DFT results

Compound & Symmetry & Theory & Volumetric mass density [g cm⁻³] & Cohesive energy E_c [eV per atom] \\
\hline
BePtMn₃ & P2₁2₁2₁, #19 & DFT-r2SCAN & 9.07 & 4.23 \\